Computed values

SevenNet-l3i5 (machine-learned potential) predicts that a neutral Pd-on-Br antisite defect in Rb2PdBr4Cl2 (space group I4/mmm) (36-atom cell, from the pure elements) has an E_form of -0.26 eV.
PET-OMat-S (machine-learned potential) predicts that a neutral Hf-on-Co antisite defect (site 2 of 3) in Hf-Fe-Co compound Hf3FeCo2 (space group P-3m1) (36-atom cell, from the pure elements) has an E_form of 2.65 eV.
SOGGA gives a neutral P vacancy in NiSiP2 (space group P-4m2) (32-atom cell, from the pure elements) (remark: doubtful: it includes the strain energy of another functional's geometry) an E_form of 2.88 eV.
r²SCAN predicts that a neutral As-on-N antisite defect in In2Al2NAs3 (space group Amm2) (32-atom cell, from the pure elements) has an E_form of -0.92 eV.
AM05 gives a neutral Se-on-Te antisite defect in Cd3HgSe3Te (space group P3m1) (32-atom cell, from the pure elements) (remark: doubtful: it includes the strain energy of another functional's geometry) an E_form of -0.30 eV.
r2SCAN+SOC gives neutral H in an interstitial position in Ca2InGaN2 (calcium indium gallium nitride) (space group P4mm) (24-atom cell, from the pure elements) (remark: doubtful: it includes the strain energy of another functional's geometry) an E_form of -0.37 eV.
LDA gives a neutral missing O atom (site 2 of 2) in ScGe2TaO8 (space group I-4) (24-atom cell, from the pure elements) (remark: doubtful: it includes the strain energy of another functional's geometry) an E_form of 4.14 eV.
GGA-PBEsol predicts that a neutral Zn vacancy (next to 4 Ir, 1 Sr and 5 Zn) in SrIr5Zn7 (space group C2) (26-atom cell, from the pure elements) has an E_form of 1.37 eV.
r2SCAN-L gives a neutral H interstitial in PbBPO5 (space group P3121) (24-atom cell, from the pure elements) (remark: doubtful: it includes the strain energy of another functional's geometry) an E_form of 2.90 eV.
SOGGA gives a neutral Mg-on-Rh antisite defect in Mg-Rh-Ni-In compound Mg3Rh2NiIn3 (space group P-62m) (27-atom cell, from the pure elements) (remark: doubtful: it includes the strain energy of another functional's geometry) an E_form of 0.75 eV.
vdW-DF2 gives neutral O in an interstitial position in Sr-Pd-Ag-Bi compound Sr2Pd3AgBi4 (space group P-4m2) (30-atom cell, from the pure elements) (remark: doubtful: it includes the strain energy of another functional's geometry) an E_form of -1.88 eV.
HSE predicts that a neutral Sb-on-Ge antisite defect (site 1 of 2) in Ge2Sb4SeTe7 (space group Pm) (28-atom cell, from the pure elements) (remark: doubtful: it includes the strain energy of another functional's geometry) has an E_form of 0.39 eV.